{"compound": "Ru(0001) (clean surface)", "system": "surface Ru atom (bonded to 9 Ru, and to O of the adsorbate; level with the adsorbate-free surface's top heavy atom) beside the adsorbed product of the step MoO2Cl* → MoO2* + Cl* (earlier: MoO2Cl2 dissociates at its bond to Cl), adsorption density 0.99 nm⁻²", "method": "r²SCAN ΔSCF on r²SCAN+rVV10 geometries", "remark": "its lab check passed, but had no case like this; the product may have lower forms", "Ru 3d5/2 XPS peak position on a Fermi-referenced binding-energy scale calibrated with one measured line [eV]": 280.00, "Ru 3d5/2 relative binding energy (substrate line set to zero) [eV]": 0.01, "initial-state Ru 3d5/2 chemical shift referenced to the substrate signal [eV]": 0.06, "final-state contribution to the Ru 3d5/2 core-level shift relative to the substrate peak [eV]": -0.05}